Simulation summary

According to r²SCAN+rVV10, SiMe3Cl adsorbed on β-Si3N4(0001) with 6.0 F and 6.0 NH per nm² (coverage 0.67 per nm², intact) has a total Bader charge summed over the adsorbate atoms, net of nuclear charge of 0.04 e and a VL shift upon adsorption of -0.46 eV.
At the r²SCAN+rVV10 level, adsorbed BH₃ on bare Mo(110) (coverage 0.89 per nm², intact) shows a total Bader charge summed over the adsorbate atoms, net of nuclear charge of -0.77 e and a Φ(with adsorbate) − Φ(without adsorbate) of -0.07 eV.
At the rev-vdW-DF2 level, SiCl₃ adsorbed on the (010) surface of ScSi with mixed Sc/Si termination (lattice parameters c < a < b) (remark: the program warned about an electronic state; some starts fell apart, so it may be short-lived) shows a q_Bader(ads) of -1.12 e, an adsorption-induced work function shift Δφ for a surface area of 1.16 nm² per adsorbate of 1.06 eV and a wavenumber of the stiffest harmonic adsorbate mode of 441 cm⁻¹.
According to r²SCAN+rVV10, Cl₂(ads) on a-SiO₂, Si-CH₃ site density 4.1 /nm² (coverage 0.69 per nm², intact) (remark: one small patch, and a learned potential made the glass; at best metastable, as a reacted form is lower in r2SCAN+rVV10) has a total Bader charge summed over the adsorbate atoms, net of nuclear charge of -0.03 e and a VL shift upon adsorption of 0.06 eV.
At the r²SCAN+rVV10 level, aniline adsorbed on TiN(111), with a full layer of O in the places of the next N, and H on one O in three (coverage 1.08 per nm², intact) (remark: an idealized termination) shows a total Bader charge summed over the adsorbate atoms, net of nuclear charge of 0.10 e and a Φ(with adsorbate) − Φ(without adsorbate) of -0.62 eV.
According to r²SCAN+rVV10, SiMe3F adsorbed on amorphous HfO2 with 6.7 OH per nm² (coverage 0.84 per nm², intact) (remark: one small patch, and a learned potential made the glass) has a total Bader charge summed over the adsorbate atoms, net of nuclear charge of 0.00 e and a VL shift upon adsorption of -0.45 eV.
At the rev-vdW-DF2 level, SiI₃ on Si-terminated HfSi(210) (b < c < a setting) (remark: an adsorbate has partly split; some starts fell apart, so it may be short-lived) shows a q_Bader(ads) of -0.87 e, an adsorption-induced work function shift Δφ for a surface area of 1.07 nm² per adsorbate of 0.31 eV and a wavenumber of the stiffest harmonic adsorbate mode of 250 cm⁻¹.
At the r²SCAN+rVV10 level, AlMe2(OiPr) adsorbed on bare Co(0001) (coverage 0.68 per nm², intact) (remark: at best metastable, as a reacted form is lower in r2SCAN+rVV10) shows a total Bader charge summed over the adsorbate atoms, net of nuclear charge of 0.06 e, a Φ(with adsorbate) − Φ(without adsorbate) of -0.63 eV and a magnitude of the net Hirshfeld spin moment on the adsorbate of 0.00 μ_B.
According to r²SCAN+rVV10, EtOH adsorbed on Si0.5Ge0.5(100), with OH on each dimer's Si and H on its Ge, on alternate sides of the row (coverage 0.82 per nm², intact) (remark: one random arrangement of the alloy) has a total Bader charge summed over the adsorbate atoms, net of nuclear charge of 0.01 e and a VL shift upon adsorption of -0.14 eV.
According to r²SCAN+rVV10, CF₃COOH on Ru(0001) precovered with 0.25 ML O in hcp sites, (2×2) cell (coverage 0.99 per nm², intact) has a total Bader charge summed over the adsorbate atoms, net of nuclear charge of -0.01 e and a Φ(with adsorbate) − Φ(without adsorbate) of -0.03 eV.
According to rev-vdW-DF2, CCHC adsorbed on Ir(111) has a q_Bader(ads) of -0.66 e, an adsorption-induced work function shift Δφ for a surface area of 1.03 nm² per adsorbate of -0.34 eV and a wavenumber of the stiffest harmonic adsorbate mode of 3066 cm⁻¹.
At the r²SCAN+rVV10 level, H₂ on fluorinated m-ZrO₂(1̄11), surface F density 18.0 × 10¹⁴ cm⁻² (coverage 0.75 per nm², intact) (remark: the surface is metastable, as it has a lower form) shows a total Bader charge summed over the adsorbate atoms, net of nuclear charge of 0.01 e and a VL shift upon adsorption of -0.06 eV.
According to rev-vdW-DF2, CF₃CO* on N-precovered Rh(111), 4.0 N nm⁻² (1.01 nm² cell) has a q_Bader(ads) of -0.44 e, a change in surface work function after adsorption of 0.26 eV and a wavenumber of the stiffest harmonic adsorbate mode of 1288 cm⁻¹.
According to r²SCAN+rVV10, hexafluorobutadiene adsorbed on hydroxylated wurtzite ZnO(10-10), with 3.0 terminal OH, 3.0 bridging OH and 3.0 H2O per nm² (coverage 0.75 per nm², intact) (remark: at best metastable, as a reacted form is lower in r2SCAN+rVV10) has a total Bader charge summed over the adsorbate atoms, net of nuclear charge of -0.03 e and a VL shift upon adsorption of -0.07 eV.
According to r²SCAN+rVV10, Al2Me6 adsorbed on bare Cu(111) (coverage 1.14 per nm², intact) has a total Bader charge summed over the adsorbate atoms, net of nuclear charge of -0.02 e and a Φ(with adsorbate) − Φ(without adsorbate) of -0.79 eV.
At the r²SCAN+rVV10 level, GaEt3 adsorbed on hydroxylated rutile SnO2(110), with 4.7 terminal OH and 4.7 bridging OH per nm² (coverage 0.78 per nm², intact) (remark: the gap nearly closes, so it's sensitive to the cell and method; at best metastable, as a reacted form is lower in r2SCAN+rVV10) shows a total Bader charge summed over the adsorbate atoms, net of nuclear charge of 0.00 e and a VL shift upon adsorption of 0.33 eV.